Calculated properties

Mo5Al (Cmmm) / EAM (force field) / Voigt–Reuss–Hill shear modulus: 90.99 GPa / VRH-averaged elastic modulus E: 236.7 GPa / Poisson's ratio from the Hill-averaged bulk and shear moduli: 0.301 / longitudinal wave speed cL in a polycrystal: 6.019 km/s / vt (polycrystal): 3.214 km/s / Debye characteristic temperature from elastic data: 424.9 K
YAg4Ga (F-43m, cubic) / PBEsol / Voigt–Reuss–Hill shear modulus: 37.64 GPa / VRH-averaged elastic modulus E: 100.2 GPa / elastic constant C11: 133.7 GPa / elastic constant C12: 80.82 GPa / elastic constant C44: 47.71 GPa / Poisson's ratio from the Hill-averaged bulk and shear moduli: 0.330